DFT results

DFT-PBE gives rock-salt RbH (Fm-3m) a Poisson's ratio (Voigt–Reuss–Hill average) of 0.200, a longitudinal wave velocity of the polycrystalline aggregate of 2.964 km/s, a shear sound speed (polycrystalline) of 1.815 km/s and an elastic Debye temperature θD of 197.2 K.